Simulation summary

Within PET-OMat-S (machine-learned potential), ordered Tl2Si0.5Ge0.5S5 [P1] is found to have a lowest Γ-point phonon frequency excluding acoustic modes (imaginary reported as negative) of 18.68 cm^-1.

Within MACE-MPA-0 (machine-learned potential), Zr2PdAu3Al2 [P3m1] is found to have a lowest Γ-point phonon frequency excluding acoustic modes (imaginary reported as negative) of 54.94 cm^-1.

Sc5Ta4S [I4/mmm] was studied in PET-OMat-S (machine-learned potential), where its lowest Γ-point phonon frequency excluding acoustic modes (imaginary reported as negative) equals 34.45 cm^-1.

W4TaZrNb2Si4 [Amm2] was studied in DFT (PBEsol), where its lowest Γ-point phonon frequency excluding acoustic modes (imaginary reported as negative) equals 83.54 cm^-1.

CO2-III [Cmce] (+1.5% biaxial strain in the (010) plane) was studied in rVV10, where its lowest Γ-point phonon frequency excluding acoustic modes (imaginary reported as negative) equals 49.46 cm^-1.

LaAu5S4 [P-1] was studied in PET-MAD-S 1.6 (machine-learned potential), where its lowest Γ-point phonon frequency excluding acoustic modes (imaginary reported as negative) equals 31.02 cm^-1.

monoclinic CBr4 (at 2 GPa) was studied in rVV10, where its lowest Γ-point phonon frequency excluding acoustic modes (imaginary reported as negative) equals 18.99 cm^-1.

Ga3Ni4Cd [R-3m] was studied in MACE-MPA-0 (machine-learned potential), where its lowest Γ-point phonon frequency excluding acoustic modes (imaginary reported as negative) equals 69.76 cm^-1.